Simulation summary

GaAl2Co2Ir [I4/mmm] / PBEsol / density of states within about 0.4 eV of the Fermi level: 0.421 states/eV per atom / spin polarisation near the Fermi level: 10.35 % / shear modulus (Hill average): 108.0 GPa / Young's modulus (Hill average): 276.7 GPa / highest zone-centre vibration of the computed cell: 382.7 cm⁻¹ / largest spin moment on one atom: 0.199 μB
Zn4Cu6VTa [I4/mmm], under 20 GPa / BLYP / density of states within about 0.4 eV of the Fermi level: 0.453 states/eV per atom